DFT results

* tetragonal Sb2CoNiO6 (space group P4mm): DFT (PBEsol) total magnetic moment per atom 0.10 μB per atom
* trigonal K2Bi2Mn2O7 (space group P-3m1): PBE+U total magnetic moment per atom 0.61 μB per atom
* TaNb2MoCo8 (space group R3m), +2% biaxial strain in the (0001) plane: DFT (PBE) total magnetic moment per atom 0.20 μB per atom
* monoclinic Li2AgVF6 (space group P21/c): PBE+U total magnetic moment per atom 0.20 μB per atom
* monoclinic CoFe (space group C2/m), +1.5% strain applied along the [010] axis: DFT (PBE) total magnetic moment per atom 2.17 μB per atom; vs observed: unstrained CoFe (CsCl type (B2), Pm-3m): saturation moment per atom = 2.35 μB (atomically ordered)
* CoNi2Al3 (space group P4/mmm), +1% biaxial strain in the (001) plane: r2SCAN meta-GGA total magnetic moment per atom 0.10 μB per atom
* Fe5ZnO8 (space group F-43m): vdW-DF-C09 total magnetic moment per atom 0.97 μB per atom; vs observed: Zn0.5Fe2.5O4 (alloy, spinel, Fd-3m): saturation moment per atom = 0.829 μB
* Mn2ZnTe3 (space group P-3m1), -1% uniaxial strain along [0001]: DFT (PBEsol) total magnetic moment per atom 1.35 μB per atom
* tetragonal Fe3PtPd (space group P4mm), in the unit cell of Fe3PtNi: DFT (PBEsol) total magnetic moment per atom 1.65 μB per atom
* trigonal VCo2 (space group P-3m1), in the unit cell of VCr2: DFT (PBE) total magnetic moment per atom 0.68 μB per atom
* trigonal NbMo2ReS8 (space group P3m1), ε_biax = +3% in the (0001) plane, all other strains zero: DFT-LDA total magnetic moment per atom 0.00 μB per atom
* monoclinic TiMnS4 (space group P21/c): HSE06 hybrid DFT total magnetic moment per atom 0.54 μB per atom